Computed values

At the HSE06 level, the complex formed by an As dopant on a N site and a missing N atom in hexagonal GaN (N↑ − N↓ equivalent to 0 μB at q = +3 and 1 μB at q = +2, higher-lying local minimum at q = +2) (remark: one charge is never the lowest (negative U); such energies were too low in their lab check) shows a vertical emission energy for radiative capture of an electron by the defect in charge state +3 of 1.75 eV and a vertical photoionisation energy for hole release from charge state +3 of 1.46 eV.